Calculated properties

Within HSE03, InAl2P2As (I-4m2) (-4.5% biaxial strain in the (110) plane) is found to have a calculated minimum direct band gap of 1.957 eV, an elastic strain energy of 37.10 meV/atom and an average in-plane normal stress (+ tensile, − compressive) of -6.014 GPa. rhombohedral BaBiO3 (+1.5% biaxial strain in the (11-20) plane) was studied in HSE03 (remark: doubtful: the cells may differ in a second way, such as a distortion that only some of them made, so their differences needn't come from the stated change), where its calculated minimum direct band gap equals 1.615 eV. Mg4ClF7 (Pm) was studied in mBEEF, where its calculated minimum direct band gap equals 5.357 eV. Within B3PW91, YHBr2 (P63/mmc) (+2.4% biaxial strain in the (0001) plane) is found to have a calculated minimum direct band gap of 4.836 eV. Within SCAN0, tetragonal AgInGa4S4Se4 (P-42m) (+1.5% shear strain between [110] and [001]) is found to have a calculated minimum direct band gap of 2.498 eV. Cu2Ga2SSe3 (C2) was studied in r2SCAN, where its calculated minimum direct band gap equals 0.735 eV. When CuGaS0.5Se1.5 (alloy, I-42d) is measured, the optical gap is 1.67 eV (absorption). Within CAM-B3LYP, orthorhombic ordered BaSe0.25Te0.75 (Cmmm) is found to have a calculated minimum direct band gap of 5.058 eV. Within r2SCAN+D3(BJ), trigonal HfSn2S6 (P-31m) is found to have a calculated minimum direct band gap of 1.186 eV. hexagonal AgF2H (P63/mmc) was studied in QSGW, where its calculated minimum direct band gap equals 6.762 eV. trigonal YGeTe3 (P-31m) (on the lattice of ScGeTe3) was studied in LDA+U (remark: doubtful: the gap is so narrow that the bands may be crossed or inverted), where its calculated minimum direct band gap equals 0.578 eV. Within HSE12, monoclinic Sr2AgCuO4 (C2/m) is found to have a calculated minimum direct band gap of 1.981 eV. HgZnSe2 (Cm) (at 2 GPa) was studied in MN12-SX, where its calculated minimum direct band gap equals 0.922 eV. Within HSE06, orthorhombic ordered BaS0.2Se0.8 (Immm) is found to have a calculated minimum direct band gap of 2.938 eV. rhombohedral CdB2SiO6 (R-3) (on the lattice of CdB2GeO6) was studied in HSE06, where its calculated minimum direct band gap equals 5.808 eV. Within HSE06, orthorhombic ZnCd3SeTe3 (Pmm2) is found to have a calculated minimum direct band gap of 1.488 eV. Sn3GeSi6 (R3m) (+2.25% shear strain between [0001] and [11-20]) was studied in r2SCAN+D3(BJ)-ATM (remark: doubtful: the gap is so narrow that the bands may be crossed or inverted), where its calculated minimum direct band gap equals 0.121 eV.